formula & space group & method & elastic constant (C46) [GPa] \\
\hline
Li2AlO(BO3) & P21/c & r2SCAN & -2.3 \\